Simulation summary

## RhSbO4 (P-421m)
r²SCAN results
electronic contribution to the dielectric constant from r2SCAN: 6.48

## Rb3CuC4 (I4/mmm)
r²SCAN results
electronic contribution to the dielectric constant from r2SCAN: 2.67

## NaZnP (P4/nmm)
r²SCAN results
electronic contribution to the dielectric constant from r2SCAN: 7.83

## orthorhombic AgInS2
r²SCAN results
electronic contribution to the dielectric constant from r2SCAN: 6.44

## ilmenite-type MgSnO3
r²SCAN results
electronic contribution to the dielectric constant from r2SCAN: 3.57

## Rb2NaRhF6 (Fm-3m)
r²SCAN results
electronic contribution to the dielectric constant from r2SCAN: 2.32

## BaSO4 (Pnma)
r²SCAN results
electronic contribution to the dielectric constant from r2SCAN: 2.70

## RbPbBr3 (Cmcm)
r²SCAN results
electronic contribution to the dielectric constant from r2SCAN: 3.86

## Na2CdO2 (Iba2)
r²SCAN results
electronic contribution to the dielectric constant from r2SCAN: 3.71

## CsAgCl2 (P2/m)
r²SCAN results
electronic contribution to the dielectric constant from r2SCAN: 2.79

## NaLaHf2O6 (R3)
r²SCAN results
electronic contribution to the dielectric constant from r2SCAN: 4.25

## Cs2P4S11 (C2)
r²SCAN results
electronic contribution to the dielectric constant from r2SCAN: 4.47

## Ga3AsSe3 (Cm)
r²SCAN results
electronic contribution to the dielectric constant from r2SCAN: 7.94

## NaLi2AsO4 (I-42m)
r²SCAN results
electronic contribution to the dielectric constant from r2SCAN: 2.65

## AgC (P-6m2)
r²SCAN results
electronic contribution to the dielectric constant from r2SCAN: 4.77

## Zn3H2Cl4 (Fdd2)
r²SCAN results
electronic contribution to the dielectric constant from r2SCAN: 2.63

## Ge2RuI6 (C2/m)
r²SCAN results
electronic contribution to the dielectric constant from r2SCAN: 6.96

## Rb2LiYF6 (Fm-3m)
r²SCAN results
electronic contribution to the dielectric constant from r2SCAN: 2.14

## CaHI (P4/nmm)
r²SCAN results
electronic contribution to the dielectric constant from r2SCAN: 4.18

## TiP2S6 (Fdd2)
r²SCAN results
electronic contribution to the dielectric constant from r2SCAN: 5.55

## KTaWO6 (Ima2)
r²SCAN results
electronic contribution to the dielectric constant from r2SCAN: 4.11

## CsTaB2O6 (Pmn21)
r²SCAN results
electronic contribution to the dielectric constant from r2SCAN: 3.18

## CuGa3As2Te2 (P-4m2)
r²SCAN results
electronic contribution to the dielectric constant from r2SCAN: 12.28

## NbS2Br2 (C2/m)
r²SCAN results
electronic contribution to the dielectric constant from r2SCAN: 5.04

## KAuS (Cmcm)
r²SCAN results
electronic contribution to the dielectric constant from r2SCAN: 4.34

## Sr3SiO5 (I4/mcm)
r²SCAN results
electronic contribution to the dielectric constant from r2SCAN: 3.26

## Cs2SiF6 (Fm-3m)
r²SCAN results
electronic contribution to the dielectric constant from r2SCAN: 1.97

## N-phase NaNbO3
r²SCAN results
electronic contribution to the dielectric constant from r2SCAN: 4.67

## β-NaFeO2-type LiGaS2
r²SCAN results
electronic contribution to the dielectric constant from r2SCAN: 4.55

## Ca2SnO4 (Pbam)
r²SCAN results
electronic contribution to the dielectric constant from r2SCAN: 3.66

## KScSe2 (R-3m)
r²SCAN results
electronic contribution to the dielectric constant from r2SCAN: 5.82

## Ba2Bi2O7 (Imma)
r²SCAN results
electronic contribution to the dielectric constant from r2SCAN: 5.23